Calculated properties

scission by aqueous OH⁻ of the Sn–N bond in a Sn(OH)3-NHSn(OH)3 cluster modeling the oxidized surface of tin nitride, hydrolysis in 1 M etchant with 3 extra explicit solvent waters | r2SCAN-D4/SMD//B3LYP-D4 (remark: this method missed its lab check; the change with temperature is unreliable; the metal has fewer neighbors than in many solids, so may react far more easily than its film; the metal may hold too few waters; ωB97M-V's barriers on metals are below measured ones; forms with a further bridge, which can be much lower, were left out) | log₁₀(k_TST/s⁻¹) per bond (80 °C, [etchant] = 1 M) 4.8
aqueous cleavage of the Ge-S bond of Ge(OH)3-SGeH3 (a cluster model of sulfur-passivated germanium) by HCl, associative mechanism, 3 additional explicit waters, preformed etchant complex at 1 mol/L | ωB97M-V/C-PCM//B3LYP-D4 (remark: this method missed its lab check; the change with temperature is unreliable) | log10(k_Eyring/s⁻¹) per bond at 80 °C with 1 mol/L pre-associated etchant 1.9